Calculated properties

Crystal	Symmetry	Case	Theory	Remark	Result
2H-WSe2	P63/mmc	P on Se's site next to a vacancy of W, 2H polytype, at the measured lattice, charge -2, C1 but nearly Cs symmetry, atom: the defect's P, with 1 Se and 2 W as neighbours	r2SCAN meta-GGA	the ground state's spin is unsure; may depend on the cell's size and k-points	on-site force constant along the stiffest axis (all other atoms fixed) 15.6 eV/Å²; second-largest eigenvalue of the single-atom Hessian (all other atoms frozen) 10.4 eV/Å²; smallest eigenvalue of the on-site force-constant matrix with all other atoms held fixed 3.52 eV/Å²
bare (0001) face of alpha-phase Al$_2$O$_3$	-	ligand transfer O* + SO2Cl2 → O-SO2Cl* + Cl*, which hands Cl to a top Al atom (originally bonded to 3 O), 1.37 nm² surface cell	RPBE//r2SCAN+rVV10	not checked against measurements; includes a rearrangement of the surface	reaction energy from the separated reactants to the product -1.87 eV
baddeleyite (zirconia)	-	pair made of the oxygen vacancy and a gallium dopant on a zirconium site, q = +2, S = 1/2, 3-fold coordinated O site with a mean Zr–O distance of 2.09 Å, approximate C1 symmetry	DD-PBE0 on HSE06 geometries	-	net spin magnetization summed over all Ga sites -0.01 electrons; net spin magnetization summed over all O sites 1.03 electrons; net spin magnetization summed over all Zr sites -0.02 electrons
gas-phase ligand exchange TiCpCl3 + AlH3 → TiHCl3 + AlH2Cp	-	-	CCSD(T)//ωB97X-D3(BJ)	not checked against measurements; one step's saddle wasn't found in DFT; its basis overbinds saddles with such heavy atoms, so the barrier is probably too low	relative enthalpy ΔH of the singlet TS in step 1 of 2 at 298 K (separated reactants as zero) 33.7 kJ mol⁻¹
AlN	P63mc	interstitial Mg at the perfect basal screw dislocation, Burgers vector 1/3⟨11-20⟩, line along ⟨11-20⟩, core structure: shuffle set, in the middle of a six-membered ring, one defect per 12.4 Å of line	dielectric-dependent r2SCAN hybrid on r2SCAN geometries	the same calculation in r2SCAN missed its lab check in Si; the core shifts or is rebuilt, so it depends on the defects' spacing	E$_b$ to the dislocation (E$_b$ > 0 attractive), E$_F$ at midgap, q$_{core}$ = +1, q$_{bulk}$ = +2 2.33 eV
Ir(C2H4)2Cp adsorbed on Ir(211) precovered with 7.7 O per nm²	-	surface cell area 1.82 nm²	optB88-vdW//rev-vdW-DF2	the same calculation in rev-vdW-DF2 missed its lab check on clean surfaces	formation energy (against Ir(C2H4)2Cp(g)) -2.19 eV
the first transition state in the aqueous cleavage of the Si-N bond of Si(NHSiH3)3-NH2 (a cluster model of silicon nitride) by NH2O⁻	-	3 further explicit waters, etchant at 1 mol/L, associative path; at this point: Si-O forms and H transfer	B3LYP-D4/C-PCM	-	distance between the central Si and the leaving N 1.737 Å; magnitude of the imaginary wavenumber 229 cm^-1; internuclear distance of the nascent Si–O bond 2.365 Å; angle θ between the incipient bond and the bond to the leaving group (LG) 78 degrees
rhombohedral InGaZnO$_4$ (R3m) with As substituting for 11.1% of the Zn (1.4×10²¹ dopants per cm³)	-	crystal with Ga and Zn in separate layers, periodic array of neutral dopants, at the undoped r2SCAN lattice, a competing form, site symmetry m	r2SCAN meta-GGA	not checked against measurements	energy relative to the favored configuration with site symmetry 1 0.25 eV; mean As nearest-neighbour bond length 2.024 Å; shortest distance from As to an atom in its first coordination shell 1.856 Å; length of the longest bond between arsenic and its nearest neighbours 2.163 Å; displacement of the As atom from its ideal lattice site 0.15 Å
HfO$_2$ (amorphous, OH coverage 6.7 nm⁻²)	-	reaction O-H* + AlMe2Cl → O-AlMeCl* + CH4 (first ligand exchange), 1.19 nm² supercell	r2SCAN+rVV10	not checked against measurements; one patch of a glass that a learned potential made; other bonds change too	ΔE$_{rxn}$ (separated reactants → separated products) -3.33 eV; reaction energy from isolated reactants to adsorbed products (before desorption) -3.55 eV; energy required to desorb the gaseous product 0.22 eV
2H-tungsten disulfide	P6$_3$/mmc, No. 194	pair made of a hydrogen interstitial defect and a niobium dopant on a tungsten site, 2H, exp. lattice, Q = 0, C2v point symmetry	DFT (PBEsol)	-	average distance between the defect H atom and 2 neighboring W atoms 1.839 Å
metathesis reaction WOF$_4$ + In(CH$_3$)$_3$ → WO(CH$_3$)F$_3$ + In(CH$_3$)$_2$F in the gas phase	-	-	transition-state theory with Eckart tunneling on ωB97M-V//ωB97X-D3(BJ)	not checked against measurements	log10 per-collision reaction probability (HPL, 100 °C) -7.3; log10 per-collision reaction probability (HPL, 200 °C) -6.9; log10 per-collision reaction probability (HPL, 300 °C) -6.7; log10 per-collision reaction probability (HPL, 400 °C) -6.5
Ga-Zn-O in the amorphous phase (Ga:Zn at. ratio 1:1)	-	O atom (neighbours Ga at 1.84 Å (which has 4 O), Zn at 1.90 Å (4 O), Zn at 1.92 Å (5 O)), pristine structure from quench run 4	r2SCAN ΔSCF	not checked against measurements; a learned potential made the glass	XPS chemical shift ΔE$_b$ of the O 1s level relative to its mean in the defect-free film -0.03 eV
In-Zn-O in the amorphous phase (In:Zn at. ratio 1:2)	-	Zn atom (bonded to 4 O; 3.10 Å from the defect) at interstitial H (charge -1; as a hydroxyl; nearest metals Zn at 2.5 Å, In at 2.8 Å, Zn at 2.9 Å, Zn at 3.1 Å and In at 3.1 Å)	r2SCAN meta-GGA	such values missed their lab check; a learned potential made the glass; it may ionize in a larger cell; metals trap two of the electrons, and in HSE06 such forms are almost never as stable as charge +1	⁶⁷Zn quadrupole coupling constant (C_Q) -16.1 MHz; η (EFG) 0.88
pristine In$_{0.5}$Ga$_{0.5}$As(110)	-	etch step COF2(g) → COF (on 1 As) + F (on 1 In) (COF2 breaking its C-F bond), 1.46 nm² surface cell	r2SCAN+rVV10	the alloy is an ordered stand-in; the path starts from an adduct; the saddle covers only a later part of the step	barrier ZPE correction (referenced to the adsorbed initial state) -0.03 eV
first reaction intermediate as H$_3$O⁺ in aqueous solution hydrolyses the Si-N bond of Si(NH$_2$)$_3$-NH$_2$ (a Si₃N₄ cluster model)	-	4 further explicit waters, etchant at 1 mol/L, associative path; at this point: adduct	B3LYP-D4/C-PCM	a structure keeps a stray imaginary mode	distance between the central Si and the leaving N 1.717 Å; new Si–O bond length 1.890 Å; angle subtended at the central atom by the added group and the leaving group 90 degrees
In-Zn-O in the amorphous phase (In:Zn at. ratio 5:1)	-	O atom (bonded to 3 In; 3.21 Å from the defect) at an O vacancy with one H 4.1 Å away (charge +1; as H on metal; the missing O was bonded to 4 In; the metals nearest to the vacant site are In at 2.2 Å, In at 2.3 Å, In at 2.5 Å, In at 2.7 Å and Zn at 2.9 Å)	LAK on r2SCAN geometries	such values missed their lab check; a learned potential made the glass	C_Q(¹⁷O) 4.43 MHz
SiO2 on Si0.75Ge0.25(001) strained to Si	-	Si dangling bond (backed by two Si and one Ge, a model of the Pb1 centre) with added H near the interface, 1.0 Å into the Si0.75Ge0.25 from interface 1	HISS	one site in one model; a lower structure may be missing; the same calculation in HSE06 missed its lab check	reaction energy ΔE of passivation by atom exchange with H$_2$ molecules, for a Fermi level in the middle of the Si$_{0.75}$Ge$_{0.25}$ band gap (ΔE < 0 if exothermic) -1.13 eV
gas-phase dissociative electron attachment e⁻ + FeCp(SiH3)(CO)2 → Fe(SiH3)(CO)2⁻ (rearranged) + Cp	-	-	r2SCAN-D4//ωB97X-D3(BJ)	not checked against measurements; the double hybrid and the other functionals disagree	minimum energy thermochemically required for the reaction at 0 K 2.28 eV
Mo(CH$_2$CHCH$_2$)$_4$(ads) → Mo(CH$_2$CHCH$_2$)$_3$(CH$_2$CHCH)(ads) + H(ads) on Mo(110) at a H precoverage of 11.4 nm⁻²	-	surface cell area 1.75 nm²	rev-vdW-DF2	this method missed its lab check on clean surfaces' barriers; any barrier to entering the layer is left out	transition-state energy relative to the gas-phase reactant -1.21 eV
bixbyite In2O3	Ia-3	vacancy of In next to a vacancy of O, on the In site with 6 O neighbours at a mean 2.19 Å, net spin 2 μB at charge +3 and 1 μB at charge +2	HISS	the same atoms are lower as another defect; the host also self-traps holes; such barriers missed their lab check, and real ones can be far lower	classical hole-capture energy barrier from the crossing of the configuration-coordinate curves, initial charge +2 0.02 eV; non-radiative hole-capture barrier by Marcus theory, starting from charge state +2 0.03 eV
silicon-I	-	pair made of a silicon self-interstitial and a substitutional bismuth atom, charge 0, spin 1/2, about Cs symmetry, nucleus: Si with 4 Si at 2.35 to 2.43 Å, 3.24 Å from the atom with the most spin, mean of 2 alike	PBEsol on HSE06 geometries	the isotropic part lacks core polarization	isotropic part of the ²⁹Si hyperfine tensor -79.3 MHz; ²⁹Si dipolar hyperfine coupling T (A∥ = a$_{iso}$ + 2T) -1.54 MHz
bulk layered hexagonal (P63/mmc) GaN	-	-	one-shot HSE06 on r2SCAN+rVV10 orbitals and geometries	not checked against measurements	total energy minus that of bulk wurtzite (B4, P63mc) 494.8 meV per cation
SiH$_2$Cl$_2$* → SiH$_2$Cl* + Cl* step on Mo$_3$Si(110) with Si termination and 8.9 Cl per nm² preadsorbed	-	surface cell area 1.35 nm²	optB88-vdW//rev-vdW-DF2	the same calculation in rev-vdW-DF2 missed its lab check on clean surfaces' barriers; the layer rearranges into a higher form than its reference, and a lower one may exist; DFT didn't follow the whole path; it binds differently on the clean surface	ΔE$_{TS}$ relative to the clean surface (gas-phase reference for both) 3.89 eV
α-cristobalite SiO$_2$(101) with 4.9 Q³ silanols/nm²	-	Mo atom (bonded to 5 Cl, and to O of the surface) of intact adsorbed MoCl5, areal coverage of 0.61 per square nanometer	r2SCAN ΔSCF on r2SCAN+rVV10 geometries	not checked against measurements; about the mean of a spin-split line; less sure for a transition metal in a compound	Mo 3d5/2 chemical shift relative to Mo bonded to 6 C in gas-phase hexacarbonylmolybdenum(0) 3.41 eV; initial-state part of the Mo 3d5/2 shift (relative to Mo bonded to 6 C in gaseous hexacarbonylmolybdenum) 4.17 eV; final-state (screening) part of the Mo 3d5/2 shift (relative to Mo bonded to 6 C in gaseous hexacarbonylmolybdenum) -0.76 eV